With LAK with a full core hole on r2SCAN geometries, we obtain for an O atom (neighbours Zn at 1.94 Å (which has 3 O), Zn at 2.06 Å (3 O), In at 2.20 Å (5 O), In at 2.21 Å (5 O); 2.78 Å from the defect) at an O vacancy (charge +2; the missing O was bonded to 1 In and 3 Zn; nearest metals In at 2.0 Å, Zn at 2.0 Å, Zn at 2.3 Å, Zn at 3.1 Å and Zn at 3.2 Å) in low-density a-InGaZnO4 (ρ = 4.75 g/cm³) (remark: such values missed their lab check; a learned potential made the glass) a ΔE_onset (O K-edge XAS, relative to the same atom without the defect) of 0.20 eV and an O K-edge XAS spectral centroid relative to that of the same atom in the absence of the defect of 0.07 eV.